[r2SCAN+SOC] ZrPtSe2Te2 in P3m1, Cl substituting for Se (next to 3 Zr), 1 in 8: average DOS within approximately ±0.4 eV of the Fermi level = 0.283 states/eV per atom
[HSE06 hybrid DFT] MgTa3B8 in P6/mmm, neutral B vacancy (site 2 of 2), 48-atom cell: average DOS within approximately ±0.4 eV of the Fermi level = 0.204 states/eV per atom
[HSE06 hybrid DFT] Nb3TiC2Ge2 in P3m1, no. 156: average DOS within approximately ±0.4 eV of the Fermi level = 0.368 states/eV per atom
[r2SCAN meta-GGA] Sc5Se8 in C2/m: average DOS within approximately ±0.4 eV of the Fermi level = 0.343 states/eV per atom
[MS-PBEl] NiZnAs in F-43m, no. 216, indium substituting for zinc, substituted fraction x = 1/8: average DOS within approximately ±0.4 eV of the Fermi level = 0.376 states/eV per atom
[AM05] Ti3TaGa2C2 in P3m1: average DOS within approximately ±0.4 eV of the Fermi level = 0.364 states/eV per atom
[r2SCAN meta-GGA] Zr7TiN8 in P4/mmm, Hf substituting for Zr (site 2 of 3), 1 in 14: average DOS within approximately ±0.4 eV of the Fermi level = 0.334 states/eV per atom
[r2SCAN meta-GGA] Co4Sb4TeS3 in P1, no. 1 (remark: doubtful: the average over energy may be far from the value at the Fermi level itself, and can even change the other way): average DOS within approximately ±0.4 eV of the Fermi level = 0.229 states/eV per atom
[HSE06 hybrid DFT] La6GeAs3S2 in P-1, no. 2, silicon substituting for arsenic (site 2 of 2), substituted fraction x = 1/9: average DOS within approximately ±0.4 eV of the Fermi level = 0.190 states/eV per atom
[AM05] V2SeS in Pmc21: average DOS within approximately ±0.4 eV of the Fermi level = 0.850 states/eV per atom
[HSE06 hybrid DFT] Cr3Si-type V3Pt, lead substituting for vanadium, substituted fraction x = 1/24 (remark: doubtful: the cell isn't fully relaxed): average DOS within approximately ±0.4 eV of the Fermi level = 0.675 states/eV per atom
[vdW-DF2] ordered Sn0.5Ge0.5 in R3m, no. 160, neutral germanium-site vacancy (site 1 of 4), calculated in a cell of 32 atoms: average DOS within approximately ±0.4 eV of the Fermi level = 0.191 states/eV per atom